NiSi2 [Fm-3m] by r2SCAN → electronic DOS in a window of about ±0.4 eV centered on the Fermi energy 0.269 states/eV per atom
Al5Ca2SnSr3 [P-6m2] by revTPSS → electronic DOS in a window of about ±0.4 eV centered on the Fermi energy 0.442 states/eV per atom
Ga7LiNb10 [P1], middle dopant pair by r2SCAN → electronic DOS in a window of about ±0.4 eV centered on the Fermi energy 0.537 states/eV per atom
Ba3LaMg4 [P4/mmm] by vdW-DF3-opt2 → electronic DOS in a window of about ±0.4 eV centered on the Fermi energy 1.005 states/eV per atom